DFT results

With PBEsol, we obtain for Cd2HgS3 in P3m1 a stiffness matrix element C33 of 94.61 GPa, a stiffness matrix element C44 of 14.71 GPa, a VRH Poisson's ratio of 0.373, a polycrystalline longitudinal sound velocity of 3.818 km/s, an aggregate shear-wave velocity VS of 1.720 km/s and a Debye temperature from elastic constants of 197.3 K. Calculations on HfTiS4 (hafnium titanium sulfide) in P-3m1 with optB88-vdW yield a stiffness matrix element C33 of 45.59 GPa, a stiffness matrix element C44 of 12.22 GPa and a VRH Poisson's ratio of 0.226. With PBEsol, we obtain for wurtzite gallium(III) arsenide a stiffness matrix element C33 of 154.9 GPa, a stiffness matrix element C44 of 34.67 GPa, a VRH Poisson's ratio of 0.245, an estimated Vickers hardness (empirical correlation) of 6.463 GPa, a polycrystalline longitudinal sound velocity of 4.890 km/s and an aggregate shear-wave velocity VS of 2.842 km/s. As measured, GaAs (F-43m) has a Poisson's ratio of 0.23, a longitudinal speed of sound of 5.24 km/s and a transverse speed of sound of 3.35 km/s (single crystal, 300 K, piezoelectrically active shear mode). As measured, GaAs (zinc blende, F-43m) has a microindentation hardness of 721 kgf/mm² (20 g load, PMT-3 microhardness tester). With PBE, we obtain for MgCdS2 in R3m a stiffness matrix element C33 of 90.47 GPa, a stiffness matrix element C44 of 15.96 GPa, a VRH Poisson's ratio of 0.348, a polycrystalline longitudinal sound velocity of 4.824 km/s, an aggregate shear-wave velocity VS of 2.328 km/s and a Debye temperature from elastic constants of 268.1 K. Calculations on 2H-CuInO2 in P63/mmc with LDA yield a stiffness matrix element C33 of 345.6 GPa, a stiffness matrix element C44 of 11.66 GPa, a VRH Poisson's ratio of 0.398, a polycrystalline longitudinal sound velocity of 5.336 km/s, an aggregate shear-wave velocity VS of 2.200 km/s and a Debye temperature from elastic constants of 312.0 K. Calculations on CdTiO2S in P4/mmm with RPBE yield a stiffness matrix element C33 of 113.6 GPa, a stiffness matrix element C44 of 31.67 GPa, a VRH Poisson's ratio of 0.269, a polycrystalline longitudinal sound velocity of 6.207 km/s, an aggregate shear-wave velocity VS of 3.489 km/s and a Debye temperature from elastic constants of 465.5 K. Calculations on In3AlN4 (indium aluminum nitride) in P3m1 with PBEsol yield a stiffness matrix element C33 of 275.2 GPa and a stiffness matrix element C44 of 52.58 GPa. Calculations on the Ti-Nb-Al compound TiNbAl6 in P4/mmm with PBEsol yield a stiffness matrix element C33 of 256.7 GPa, a stiffness matrix element C44 of 106.4 GPa, a VRH Poisson's ratio of 0.172, a polycrystalline longitudinal sound velocity of 8.029 km/s, an aggregate shear-wave velocity VS of 5.056 km/s and a Debye temperature from elastic constants of 662.8 K. With PBE, we obtain for silicon carbide in R-3m a stiffness matrix element C33 of 484.0 GPa, a stiffness matrix element C44 of 118.7 GPa, a VRH Poisson's ratio of 0.174, a polycrystalline longitudinal sound velocity of 11.64 km/s, an aggregate shear-wave velocity VS of 7.313 km/s and a Debye temperature from elastic constants of 1074 K. Experiment gives SiC (4H, P63mc) a Poisson's ratio of 0.14. Experiment gives SiC (phase not stated) a longitudinal speed of sound of 12000 m/s (ceramic, sintered), a transverse speed of sound of 7.54 km/s (ceramic, armour-grade tile, density 3.152 g/cm3, ultrasonic) and a Debye temperature of 1150 K (300 K). With r²SCAN+D4, we obtain for BiSbSTe2 in R3m a stiffness matrix element C33 of 35.06 GPa, a stiffness matrix element C44 of 19.77 GPa and a VRH Poisson's ratio of 0.307. Calculations on Cd2HgF6 (cadmium mercury fluoride) in P-3m1 with LDA yield a stiffness matrix element C33 of 170.4 GPa, a stiffness matrix element C44 of 42.26 GPa, a VRH Poisson's ratio of 0.384, a polycrystalline longitudinal sound velocity of 4.770 km/s, an aggregate shear-wave velocity VS of 2.069 km/s and a Debye temperature from elastic constants of 297.3 K. Calculations on LuAlN2 in P4/mmm with PBE yield a stiffness matrix element C33 of 373.4 GPa and a stiffness matrix element C44 of 171.2 GPa. With r2SCAN, we obtain for BaCd2Sb2 (barium cadmium antimonide) in P-3m1 a stiffness matrix element C33 of 66.36 GPa, a stiffness matrix element C44 of 13.79 GPa, a VRH Poisson's ratio of 0.292, a polycrystalline longitudinal sound velocity of 3.297 km/s, an aggregate shear-wave velocity VS of 1.787 km/s and a Debye temperature from elastic constants of 185.5 K. Calculations on GaAlAs2 (gallium aluminum arsenide) in P3m1 with PBEsol yield a stiffness matrix element C33 of 151.1 GPa and a stiffness matrix element C44 of 32.31 GPa. Calculations on Cd2ZnS3 (cadmium zinc sulfide) in P3m1 with LDA yield a stiffness matrix element C33 of 122.8 GPa, a stiffness matrix element C44 of 18.82 GPa, a VRH Poisson's ratio of 0.356, a polycrystalline longitudinal sound velocity of 4.537 km/s, an aggregate shear-wave velocity VS of 2.144 km/s and a Debye temperature from elastic constants of 254.8 K. With PBEsol+U, we obtain for Ba2TiZrO6 in P4/mmm a stiffness matrix element C33 of 322.6 GPa, a stiffness matrix element C44 of 100.3 GPa, a VRH Poisson's ratio of 0.241, a polycrystalline longitudinal sound velocity of 7.053 km/s, an aggregate shear-wave velocity VS of 4.119 km/s and a Debye temperature from elastic constants of 569.2 K. With PBEsol+D3, we obtain for wurtzite cadmium telluride a stiffness matrix element C33 of 74.25 GPa, a stiffness matrix element C44 of 11.26 GPa, a VRH Poisson's ratio of 0.368, a polycrystalline longitudinal sound velocity of 3.242 km/s, an aggregate shear-wave velocity VS of 1.480 km/s and a Debye temperature from elastic constants of 155.2 K. Experiment gives CdTe (F-43m) a Poisson's ratio of 0.4 and a Debye temperature of 162 K. Experiment gives CdTe (zincblende, F-43m) a longitudinal speed of sound of 3.4 km/s (300 K) and a transverse speed of sound of 1.7 km/s (300 K). Calculations on tin(IV) nitride in P31c with PBEsol yield a stiffness matrix element C33 of 184.7 GPa and a stiffness matrix element C44 of 42.38 GPa. With PBEsol, we obtain for Li5HfNAs2 in P4/mmm a stiffness matrix element C33 of 224.4 GPa, a stiffness matrix element C44 of 41.64 GPa, a VRH Poisson's ratio of 0.206, a polycrystalline longitudinal sound velocity of 5.325 km/s, an aggregate shear-wave velocity VS of 3.240 km/s and a Debye temperature from elastic constants of 435.7 K. With r²SCAN+D3(BJ), we obtain for Al2O3 in R-3 a stiffness matrix element C33 of 374.6 GPa, a stiffness matrix element C44 of 104.7 GPa, a VRH Poisson's ratio of 0.226, a polycrystalline longitudinal sound velocity of 10.31 km/s, an aggregate shear-wave velocity VS of 6.137 km/s and a Debye temperature from elastic constants of 978.3 K. Experiment gives Al2O3 (R-3c) a Poisson's ratio of 0.26 (FP alumina fiber). Experiment gives Al2O3 (phase not stated) a longitudinal speed of sound of 11.1 km/s and a Debye temperature of 923 K (approximate). Experiment gives Al2O3 (sapphire, R-3c) a transverse speed of sound of 6.42 km/s. Calculations on LiZnC12 (lithium zinc carbide) in P6/mmm with GFN1-xTB (tight binding) yield a stiffness matrix element C33 of 31.64 GPa, a stiffness matrix element C44 of 2.55 GPa and a VRH Poisson's ratio of 0.250. With PBEsol, we obtain for ZrHfO4 (zirconium hafnium oxide) in P-4m2 a stiffness matrix element C33 of 325.1 GPa, a stiffness matrix element C44 of 29.45 GPa and a VRH Poisson's ratio of 0.333. With PBE, we obtain for Al2NAs in P3m1 a stiffness matrix element C33 of 209.7 GPa, a stiffness matrix element C44 of 43.88 GPa, a VRH Poisson's ratio of 0.306, an estimated Vickers hardness (empirical correlation) of 6.505 GPa, a polycrystalline longitudinal sound velocity of 6.516 km/s and an aggregate shear-wave velocity VS of 3.443 km/s. Calculations on InGa3Te4 (indium gallium telluride) in P3m1 with PBE+D3(BJ) yield a stiffness matrix element C33 of 33.34 GPa, a stiffness matrix element C44 of 11.68 GPa and a VRH Poisson's ratio of 0.240. With rev-vdW-DF2, we obtain for CdCl2-type cadmium(II) bromide a stiffness matrix element C33 of 23.68 GPa, a stiffness matrix element C44 of 6.23 GPa and a VRH Poisson's ratio of 0.292. Calculations on Ag3ClBr2 in P-3m1 with RPBE yield a stiffness matrix element C33 of 34.40 GPa and a stiffness matrix element C44 of 7.33 GPa. With PBE, we obtain for CdMgSSe in P3m1 a stiffness matrix element C33 of 79.56 GPa, a stiffness matrix element C44 of 14.47 GPa, a VRH Poisson's ratio of 0.348, a polycrystalline longitudinal sound velocity of 4.268 km/s, an aggregate shear-wave velocity VS of 2.062 km/s and a Debye temperature from elastic constants of 231.9 K. With r2SCAN, we obtain for HgZn3S2Se2 in P3m1 a stiffness matrix element C33 of 128.9 GPa, a stiffness matrix element C44 of 21.47 GPa, a VRH Poisson's ratio of 0.326, a polycrystalline longitudinal sound velocity of 4.194 km/s, an aggregate shear-wave velocity VS of 2.131 km/s and a Debye temperature from elastic constants of 251.4 K. Calculations on Cu2ClBr in R-3m with GFN1-xTB (tight binding) yield a stiffness matrix element C33 of 97.83 GPa, a stiffness matrix element C44 of 27.69 GPa, a VRH Poisson's ratio of 0.360, a polycrystalline longitudinal sound velocity of 4.418 km/s, an aggregate shear-wave velocity VS of 2.067 km/s and a Debye temperature from elastic constants of 263.2 K. With LDA, we obtain for GeSi3 in P-4m2 a stiffness matrix element C33 of 150.1 GPa and a stiffness matrix element C44 of 73.66 GPa. With PBEsol, we obtain for Mg2SSe in R3m a stiffness matrix element C33 of 86.96 GPa, a stiffness matrix element C44 of 14.02 GPa, a VRH Poisson's ratio of 0.358, a polycrystalline longitudinal sound velocity of 5.235 km/s, an aggregate shear-wave velocity VS of 2.465 km/s and a Debye temperature from elastic constants of 285.2 K. With LDA, we obtain for YSn2Pb in P4/mmm a stiffness matrix element C33 of 82.65 GPa, a stiffness matrix element C44 of 30.35 GPa and a VRH Poisson's ratio of 0.372.